Calculated properties

BiSb2SeY4 (No. 10) by r2SCAN+rVV10 -> elastic stiffness constant C44 58.0 GPa, elastic stiffness constant C55 57.9 GPa, elastic stiffness constant C66 43.3 GPa, elastic stiffness constant C15 -20.0 GPa, elastic stiffness constant C25 19.7 GPa, elastic stiffness constant C35 0.3 GPa
Pd2SnY (No. 194) by DFT (r2SCAN) -> elastic stiffness constant C11 196 GPa, elastic stiffness constant C12 94.1 GPa, elastic stiffness constant C13 77.3 GPa, elastic stiffness constant C33 158 GPa, elastic stiffness constant C44 40.6 GPa
C3RuSc2W (No. 8) by DFT (r2SCAN) -> elastic stiffness constant C11 298 GPa, elastic stiffness constant C12 104 GPa, elastic stiffness constant C13 152 GPa, elastic stiffness constant C22 325 GPa, elastic stiffness constant C23 86.4 GPa, elastic stiffness constant C33 402 GPa
C14H8CuN6O2 (No. 2) by r2SCAN+rVV10 -> elastic stiffness constant C45 -1.1 GPa, elastic stiffness constant C46 -0.5 GPa, elastic stiffness constant C56 1.3 GPa
Ag3Au2Y3 (No. 189) by DFT (r2SCAN) -> elastic stiffness constant C11 123 GPa, elastic stiffness constant C12 63.5 GPa, elastic stiffness constant C13 64.7 GPa, elastic stiffness constant C33 104 GPa, elastic stiffness constant C44 35.0 GPa
Hf2N4ScZr (No. 10) by DFT (r2SCAN) -> elastic stiffness constant C11 482 GPa, elastic stiffness constant C12 132 GPa, elastic stiffness constant C13 154 GPa, elastic stiffness constant C22 491 GPa, elastic stiffness constant C23 156 GPa, elastic stiffness constant C33 464 GPa
Ga2SeTe2 (No. 44) by r2SCAN+rVV10 -> elastic stiffness constant C44 22.7 GPa, elastic stiffness constant C55 23.1 GPa, elastic stiffness constant C66 10.0 GPa
CuPtY2 (No. 26) by DFT (r2SCAN) -> elastic stiffness constant C44 28.5 GPa, elastic stiffness constant C55 35.2 GPa, elastic stiffness constant C66 37.7 GPa
Mg2RuB6 (Pbam) by DFT (r2SCAN) -> elastic stiffness constant C44 101 GPa, elastic stiffness constant C55 124 GPa, elastic stiffness constant C66 172 GPa
Hf3Rh4Si4 (No. 71) by DFT (r2SCAN) -> elastic stiffness constant C44 93.6 GPa, elastic stiffness constant C55 100 GPa, elastic stiffness constant C66 122 GPa
IrLa2O6Sr (No. 14) by DFT (r2SCAN) -> elastic stiffness constant C11 198 GPa, elastic stiffness constant C12 138 GPa, elastic stiffness constant C13 100 GPa, elastic stiffness constant C22 208 GPa, elastic stiffness constant C23 92.3 GPa, elastic stiffness constant C33 180 GPa
Ba3Au (Pnma) by DFT (r2SCAN) (remark: elastically unstable) -> elastic stiffness constant C44 -0.7 GPa, elastic stiffness constant C55 9.9 GPa, elastic stiffness constant C66 7.3 GPa
IrNb14Ta (No. 65) by DFT (r2SCAN) -> elastic stiffness constant C11 272 GPa, elastic stiffness constant C12 145 GPa, elastic stiffness constant C13 144 GPa, elastic stiffness constant C22 228 GPa, elastic stiffness constant C23 190 GPa, elastic stiffness constant C33 229 GPa
Pt2Se3 (No. 166) by r2SCAN+rVV10 -> elastic stiffness constant C11 177 GPa, elastic stiffness constant C12 64.4 GPa, elastic stiffness constant C13 35.9 GPa, elastic stiffness constant C33 44.7 GPa, elastic stiffness constant C44 29.5 GPa, elastic stiffness constant C14 16.0 GPa
IrZn2 (No. 63) by DFT (r2SCAN) -> elastic stiffness constant C44 63.8 GPa, elastic stiffness constant C55 106 GPa, elastic stiffness constant C66 77.5 GPa
Mo6TaW5 (No. 71) by DFT (r2SCAN) -> elastic stiffness constant C44 122 GPa, elastic stiffness constant C55 170 GPa, elastic stiffness constant C66 122 GPa
TiO (P-62m) by r2SCAN+U -> elastic stiffness constant C11 359 GPa, elastic stiffness constant C12 113 GPa, elastic stiffness constant C13 100 GPa, elastic stiffness constant C33 373 GPa, elastic stiffness constant C44 144 GPa
Bi3InS6 (No. 160) by r2SCAN+rVV10 -> elastic stiffness constant C11 84.8 GPa, elastic stiffness constant C12 45.6 GPa, elastic stiffness constant C13 18.4 GPa, elastic stiffness constant C33 35.5 GPa, elastic stiffness constant C44 13.1 GPa, elastic stiffness constant C14 1.3 GPa
IrNiPtTi (No. 47) by DFT (r2SCAN) -> elastic stiffness constant C11 381 GPa, elastic stiffness constant C12 203 GPa, elastic stiffness constant C13 180 GPa, elastic stiffness constant C22 396 GPa, elastic stiffness constant C23 187 GPa, elastic stiffness constant C33 398 GPa
Y10Ga3Bi3 (P-62m) by DFT (r2SCAN) -> elastic stiffness constant C11 135 GPa, elastic stiffness constant C12 43.1 GPa, elastic stiffness constant C13 29.9 GPa, elastic stiffness constant C33 102 GPa, elastic stiffness constant C44 39.4 GPa
Ti3Cu4Si2 (P-62m) by DFT (r2SCAN) -> elastic stiffness constant C11 261 GPa, elastic stiffness constant C12 95.5 GPa, elastic stiffness constant C13 124 GPa, elastic stiffness constant C33 237 GPa, elastic stiffness constant C44 115 GPa
Ca2In8Pt (No. 123) by DFT (r2SCAN) -> elastic stiffness constant C11 96.7 GPa, elastic stiffness constant C12 29.8 GPa, elastic stiffness constant C13 37.7 GPa, elastic stiffness constant C33 84.8 GPa, elastic stiffness constant C44 28.1 GPa, elastic stiffness constant C66 23.2 GPa
C12H14Cl4CuF2N2 (No. 14) by r2SCAN+rVV10 -> elastic stiffness constant C46 0.6 GPa
Y3Co4Ga4 (I-43m) by DFT (r2SCAN) -> elastic stiffness constant C11 147 GPa, elastic stiffness constant C12 63.7 GPa, elastic stiffness constant C44 36.2 GPa